orthorhombic ordered GaP0.2Sb0.8(100) surface [Imm2, #44], 8.5 Å slab; HSE12; computed band gap: 1.52 eV
Cd5SSe2Te2 [Cm]; HISS; computed band gap: 1.65 eV
Ca2Ru2O7 [I41/amd], Se substituting for Ru, 1 in 8; LDA; density of states within about 0.4 eV of the Fermi level: 0.614 states/eV per atom
orthorhombic Fe8Ga [Immm, #71]; r2SCAN (remark: doubtful); volume: 12.0 Å³ per atom